Computed values

Crystal  Symmetry  Case  Method  (001) out-of-plane strain [%]
tetragonal Ru2SrGeAs  I4mm  +3% (001) biaxial strain  r2SCAN  -2.599
tetragonal Co2CaSi2  I4/mmm  +2.4% (001) biaxial strain  r2SCAN  -1.738
tetragonal GaCuCl4  I-4  +1% (001) biaxial strain  r2SCAN  -0.854
tetragonal GaHg2AgTe4  I-42m  -2.4% (001) biaxial strain  r2SCAN  3.207